When (−1, −1)%-strained hexagonal BN with the boron atoms at (-1,0) and (1,1) and the nitrogen atoms at (0,0) and (1,0) replaced by carbon is calculated with ΔSCF with r2SCAN, the triplet energy relative to the ground state is 1.72 eV.

When LaOI (P4/nmm, No. 129) is calculated with DD-r2SCANH with spin-orbit coupling, the energy by which the lowest direct gap exceeds the band gap with the DD-r2SCANH functional is 0.00 eV.

When RhAsO₄ (I4₁md, No. 109) is calculated with r2SCAN+rVV10, the net magnetization is 0.00 Bohr magnetons per atom.

When SrAc3 (Pm-3m) is calculated with GGA-PBE, the V/N is 46.5 Å3/atom.

When a (001) slab of Ru₂CsP₂ (Amm2, No. 38) (terminated at a different atomic plane) is calculated with r2SCAN+rVV10, the surface formation energy is 0.58 J/m².

When LaInS2 (R-3m) is calculated with GGA-PBE, the V/N is 29.3 Å3/atom.

When GaGe₁₄VO₃₂ (Cmmm, No. 65) is calculated with r2SCAN+rVV10, the formation energy is -1.95 eV per atom.

When ThHfTe2F4 (P4mm) is calculated with r2SCAN+D4, the net magnetization is 0.00 Bohr magnetons per atom.